Calculated properties

We ran DFT (PBE) on the (0001) facet of D019 Ni3Sn (4.2 Å film) and found that its near-Fermi-level density of states (DOS, window half-width ≈ 0.2 eV) is 1.392 states/eV per atom. We ran PBE+D3(BJ) on In substituting for Sn in NbSn2S6 in P-3m1 (25% In) and found that its near-Fermi-level density of states (DOS, window half-width ≈ 0.4 eV) is 0.375 states/eV per atom. When the (10-10) facet of MgCdZnTe3 in P6_3mc, No. 186 (3.9 Å film) is calculated with DFT (LDA), the conduction band minimum below the vacuum level is 3.47 eV. When the (11-20) surface of Ga3PAsSb in P3m1 (6.1 Å film) is calculated with hybrid DFT (HSE06), the valence band maximum below the vacuum level is 5.38 eV. Experimentally, bulk YN (Fm-3m) has a band gap of 1.5 eV. When the (001) surface of rock-salt YN in Fm-3m (12.3 Å film) is calculated with DFT (PBE), the computed E_gap is 0.23 eV. When a substitutional silver impurity at the nickel site in CaNiZnP2 in I-4m2, No. 119 (1 in 5) is calculated with DFT (PBE), the near-Fermi-level density of states (DOS, window half-width ≈ 0.4 eV) is 0.388 states/eV per atom. When Bi substituting for Nb (site 1 of 3) in TaNb6C7 in R-3m (5.56% Bi) is calculated with DFT (PBE), the near-Fermi-level density of states (DOS, window half-width ≈ 0.4 eV) is 0.344 states/eV per atom. We ran DFT (PBEsol) on the (100) surface of MnP-type PtGe in Pnma (11.5 Å film) and found that its surface energy per unit area is 1.55 J/m^2. We ran DFT (PBE) on Hf3ZrO8 in I-42m and found that its computed E_gap is 4.54 eV. We ran RPBE on the (001) facet of rutile vanadium(IV) oxide in P4_2/mnm, No. 136 (4.3 Å film) and found that its near-Fermi-level density of states (DOS, window half-width ≈ 0.2 eV) is 0.343 states/eV per atom, its electron spin polarization in an energy window around EF is 98.94 % and its maximum spin magnetic moment on a single atom is 0.843 μ_B. When Ti2CN in P4/mmm is calculated with DFT (PBE), the a-axis length is 3.032 Å and the c-axis lattice parameter is 4.286 Å. We ran DFT (PBEsol) on a substitutional carbon impurity at the nitrogen site (site 1 of 2) in Sc2InN3 in Immm, No. 71 (under +2.4% of biaxial strain in the (001) plane ({110} on the underlying cubic axes), 1 in 15) and found that its computed largest energy gap near the Fermi level is 0.936 eV and its computed energy gap between occupied and unoccupied states is 0.000 eV.